| compound | symmetry | system | functional | remark | result |
|---|---|---|---|---|---|
| conversion of adsorbed RhCl(PF3)2 and adsorbed boron into adsorbed Rh(PF3)2 and adsorbed BCl on Rh(211) | - | - | r²SCAN+rVV10//rev-vdW-DF2 | the same calculation in rev-vdW-DF2 missed its lab check; a bond is so stretched that an adsorbate may be little more than its pieces; the barrier may be far too high, as the path may not begin at the reactant's lowest pose; the path may not begin at the reactant's pose; the slab's lower magnetic state isn't used | activation energy Ea (reference: reactants adsorbed separately) 1.63 eV |
| conversion of adsorbed CH3C(C)CH3 and adsorbed oxygen into adsorbed CH3C(C)CH2 and adsorbed OH on Mo(110) | - | - | rev-vdW-DF2 | - | C–H distance in the transition state, breaking bond 1.53 angstrom; d(H–O) at the transition state for the incipient bond 1.15 angstrom; imaginary frequency of the transition state (magnitude, rigid slab) 1053 cm-1; net atomic Bader charges summed over the adsorbate in the transition state -1.66 e; ΔZPE‡ (forward) -0.12 eV |
| amorphous InGaZnO4 | - | O atom (bonded to 1 In, 1 Ga and 1 Zn; 2.97 Å from the defect) at an O vacancy (charge +2; the missing O was bonded to 2 Ga and 1 Zn; nearest metals Zn at 1.9 Å, Ga at 2.1 Å, Ga at 2.7 Å, In at 3.6 Å and Ga at 3.8 Å) | LAK on r²SCAN geometries | such values missed their lab check; a learned potential made the glass; includes a lasting rearrangement of the glass | C_Q(¹⁷O) 4.25 MHz |
| amorphous SiO2 with 4.1 OH per nm² | - | MoOCl4 adsorbed on a full inhibitor layer of (dimethylamino)trimethylsilane (bound by SiMe3(NMe2) + H* → SiC3H9* + C2H7N; 2.8 per nm²), 1.45 nm² cell | transition-state theory on optB88-vdW//r²SCAN+rVV10 | not checked against measurements; one patch of a glass that a learned potential made; the slab has a lower form; with estimated vibrations | log10[k_des,mol (s⁻¹)] at 250 °C 11.4; log10[k_des,mol (s⁻¹)] at 400 °C 12.6 |
| gas-phase reaction WFCl5 → WCl5 + F | - | - | a collision-limit estimate on ωB97M-V//PBE0-D3(BJ) | not checked against measurements; spin-orbit coupling is treated only roughly | upper-limit estimate of log10(k∞ / s⁻¹) at T = 200 °C -20.6; upper-limit estimate of log10(k∞ / s⁻¹) at T = 300 °C -14.0; upper-limit estimate of log10(k∞ / s⁻¹) at T = 400 °C -9.4 |
| bare MnO(100) | - | reaction Mn* + Hacac(g) → Mn(acac)* + H* (on O) at a top Mn atom (originally bonded to 5 O), 1.35 nm² cell | rev-vdW-DF2//r²SCAN+rVV10 | not checked against measurements | ΔE of ligand uptake -1.25 eV |
| NbC (niobium carbide) | Fm-3m | (110) surface plane, C atom 1.53 Å beneath the outermost atom of a relaxed 1×1 slab, Nb–C-terminated on both sides, thickness 15.8 Å, interlayer spacing 1.58 Å at the cleavage plane | r²SCAN | may depend on the slab's thickness; r2SCAN probably overstates the clean faces' magnetism | outward displacement from the ideal bulk position 0.05 angstrom; in-plane displacement from the bulk position 0.00 angstrom; QTAIM atomic charge -1.80 e; shortest C-Nb interatomic distance 2.084 angstrom |
| monoclinic As2Se3 | - | O_{i}, each chemical potential set to the energy per atom of the pure element | rev-vdW-DF2 with HSE06 band edges | a lower state may be missing; not checked against measurements | midgap formation energy -0.75 eV; ground-state defect charge for EF − EV = Eg/2 0.00 e |
| H interstitial in amorphous In-Ga-Zn-O (In:Ga:Zn = 2:1:2) | - | EF at the CBM, referenced to ½H2 | HSE06 (relaxed in HSE06) | a learned potential made the glass; not checked against measurements; some of its traps are shallow in r2SCAN, and may ionise in a larger cell | standard deviation of the site-dependent formation energy for the charge state q = -1 0.38 eV |
| HfZrO4 (hafnium zirconium oxide) | Pc | Ga_{Hf}, net magnetization 2 μB (q = +1), 1 μB (q = 0), metastable geometry for q = +1 | HISS | the same atoms are lower as another defect; the host also self-traps holes; such values missed their lab check | vertical photoionization energy for hole emission from charge state +1 2.40 eV |
| gaseous Nb(SiH3)F4 | - | name: tetrafluoro(silyl)niobium | ωB97X-D3(BJ) | - | energy of zero-point vibrations 0.924 eV |
| the reaction 1/2 [NiCl2]2(g) + H2(g) → Ni(s) + 2 HCl(g) | - | - | rev-vdW-DF2 | this method missed its lab check, putting depositions too far uphill | reaction energy (electronic) -0.89 eV; Gibbs free energy change at 200 °C for gaseous reactants and products each at 1 bar -1.06 eV; Gibbs free energy change at 300 °C for gaseous reactants and products each at 1 bar -1.10 eV; Gibbs free energy change at 400 °C for gaseous reactants and products each at 1 bar -1.14 eV |